Simulation summary

[r2SCAN-L] Rb₂NaTcO₄ [I4̄, no. 82]: theoretical energy band gap = 0.75 eV
[r2SCAN meta-GGA] BaSrCa₂O₂Te₂ [P3m1, no. 156], +3.6% biaxial strain in the (0001) plane, other dimensions held: theoretical energy band gap = 2.49 eV
[rev-vdW-DF2] Cs₅ClI₄ [Immm, no. 71]: theoretical energy band gap = 3.71 eV
[optB88-vdW] Na₃LiSr₂O₄ [Cm, no. 8], +2% biaxial strain in the (100) plane: theoretical energy band gap = 2.88 eV
[HSE06 hybrid DFT] Ti₂LiSb₃ [P4̄m2, no. 115]: theoretical energy band gap = 0.00 eV
[DD-RSH-CAM] Ta₂O₅ (tantalum pentoxide) [Pmmn, no. 59], on the lattice of V2O5: theoretical energy band gap = 5.48 eV; vs measured: unstrained Ta2O5 (phase not stated): band gap = 4.0 eV
[DFT (PBEsol)] LaSc₂Ga₂ [I4/mmm, no. 139]: theoretical energy band gap = 0.00 eV
[MS-B86bl] GaAl2P3 [I-4m2], +1% biaxial strain in the (001) plane: theoretical energy band gap = 1.82 eV
[DD-RSH-CAM] CuInSiSe₄ [I4̄, no. 82]: theoretical energy band gap = 2.54 eV
[r2SCAN+rVV10] PdSnSe3 [C2/m]: theoretical energy band gap = 0.81 eV
[r2SCAN meta-GGA] SnGe₃ [P3m1, no. 156], -1% uniaxial strain along [11-20]: theoretical energy band gap = 0.00 eV
[HSE06 hybrid DFT] Al₄SiGe₃P₄ [Cm, no. 8], +2% biaxial strain in the (001) plane: theoretical energy band gap = 1.03 eV
[GW (G0W0@r2SCAN)] CuBC4N4 [P-43m], -2.4% biaxial strain in the (001) plane: theoretical energy band gap = 5.09 eV
[HSE06 hybrid DFT] TiPd₇ [I4/mmm, no. 139], +2.4% biaxial strain in the (100) plane: theoretical energy band gap = 0.00 eV
[revPBE0] Al₄BP₅ [R3m, no. 160]: theoretical energy band gap = 2.66 eV
[HSE06 hybrid DFT] In2GaAlSb4 [I-4]: theoretical energy band gap = 0.83 eV
[DSH] Bi₂STeCl₂ [P3m1, no. 156], +2% uniaxial strain along [0001]: theoretical energy band gap = 1.90 eV
[MVS] LiYSeTe [P3m1, no. 156], on the lattice of LiScSeTe: theoretical energy band gap = 1.94 eV
[r2SCAN meta-GGA] IrPdCuGa [F-43m], -2% biaxial strain in the (001) plane: theoretical energy band gap = 0.00 eV
[SCAN+rVV10] NaCaCdSb [F4̄3m, no. 216]: theoretical energy band gap = 0.20 eV
[HSE06 hybrid DFT] Ra₂LaAsO₆ [Fm3̄m, no. 225]: theoretical energy band gap = 5.41 eV
[HSE06 hybrid DFT] Cu₄Hg₂SiGeS₈ [Pm, no. 6]: theoretical energy band gap = 1.47 eV
[vdW-DF-cx] CuC₂NH₂Br [P1̄, no. 2], -1.2% biaxial strain in the (010) plane: theoretical energy band gap = 0.87 eV
[r2SCAN meta-GGA] MgC2 [P42/mnm], +1.6% biaxial strain in the (110) plane, other dimensions held: theoretical energy band gap = 3.01 eV
[BEEF-vdW] MgCd₄Se₅ [I4̄m2, no. 119]: theoretical energy band gap = 0.83 eV
[HSE06 hybrid DFT] KGaBr3 [C2/m], on the lattice of RbGaBr3: theoretical energy band gap = 4.14 eV
[M05-2X] SiC (silicon carbide) [Pnnm, no. 58]: theoretical energy band gap = 3.72 eV; vs measured: SiC (phase not stated): band gap = 3.0 eV (indirect)
[r2SCAN+D3(BJ)-ATM] Fr₂HfF₆ [P3̄m1, no. 164]: theoretical energy band gap = 7.84 eV
[HSE12s] AuAs [P3̄m1, no. 164]: theoretical energy band gap = 0.00 eV
[HSE06 hybrid DFT] GaAlPSb [Pmm2, no. 25]: theoretical energy band gap = 0.96 eV
[HSE06 hybrid DFT] Ag2PdS2 [Cmc21] (remark: doubtful: it relaxed to a cell whose proportions differ from the given one's by over 8%): theoretical energy band gap = 1.12 eV
[DD-PBE0] Ag₃VSe₄ [P4̄3m, no. 215]: theoretical energy band gap = 1.72 eV